Crystal	Space group	Theory	Mean distance d_avg of the 5 nearest atoms from the Sr site [Å]
Sr6S5	C2/m	r²SCAN	3.022